{"compound": "Hf3N2", "space_group": "R-3c, rhombohedral", "method": "r2SCAN meta-GGA", "formation energy [eV/atom]": -1.63}
{"compound": "Ta3NbPt4Si4", "space_group": "Pm, monoclinic", "method": "r2SCAN meta-GGA", "formation energy [eV/atom]": -0.78}
{"compound": "Zr2NiAsP", "space_group": "P6_3/mmc, hexagonal", "method": "PET-OMat-S (machine-learned potential)", "formation energy [eV/atom]": -1.17}
{"compound": "Co5Pt4", "space_group": "I4/mmm, tetragonal", "method": "DFT (PBEsol)", "formation energy [eV/atom]": -0.07}
{"compound": "Sr3Au2Ge2", "space_group": "C2/m, monoclinic", "method": "DFT (PBEsol)", "formation energy [eV/atom]": -0.66}
{"compound": "Ti6CBi2", "space_group": "I4/mmm", "method": "WC", "remark": "doubtful: it includes the strain energy of another functional's geometry", "formation energy [eV/atom]": -0.32}
{"compound": "ZrTiNb2Si8", "space_group": "C222, orthorhombic", "method": "optB88-vdW", "remark": "doubtful: it includes the strain energy of another functional's geometry", "formation energy [eV/atom]": -0.38}
{"compound": "ZrTiNb2Ni4Si8", "space_group": "I4mm, tetragonal", "method": "MS-PBEl", "remark": "doubtful: it includes the strain energy of another functional's geometry", "formation energy [eV/atom]": -0.54}
{"compound": "Ba2Pd4AuSn3", "space_group": "P-4m2, tetragonal", "method": "r2SCAN+SOC", "remark": "doubtful: it includes the strain energy of another functional's geometry", "formation energy [eV/atom]": -0.69}
{"compound": "BaRh2In", "space_group": "P6_3/mmc, hexagonal", "method": "DFT (PBEsol)", "formation energy [eV/atom]": -0.28}
{"compound": "HfTaNb2Ni4Si8", "space_group": "I4mm, tetragonal", "method": "r2SCAN meta-GGA", "remark": "doubtful: it includes the strain energy of another functional's geometry", "formation energy [eV/atom]": -0.57}
{"compound": "PbSnSe2", "space_group": "R-3m", "method": "DFT (PBEsol)", "formation energy [eV/atom]": -0.49}
{"compound": "Ti6P2O", "space_group": "C2/m, monoclinic", "method": "mBEEF", "remark": "doubtful: it includes the strain energy of another functional's geometry", "formation energy [eV/atom]": -1.35}
{"compound": "YZrBi", "space_group": "I4/mmm, tetragonal", "method": "SevenNet-0 (machine-learned potential)", "formation energy [eV/atom]": -0.56}
{"compound": "Hf2GaC", "space_group": "R-3m, rhombohedral", "method": "vdW-DF2", "remark": "doubtful: it includes the strain energy of another functional's geometry", "formation energy [eV/atom]": -0.66}
{"compound": "ZrTiSi", "space_group": "I4/mmm, tetragonal", "method": "DFT-LDA", "remark": "doubtful: it includes the strain energy of another functional's geometry", "formation energy [eV/atom]": -0.82}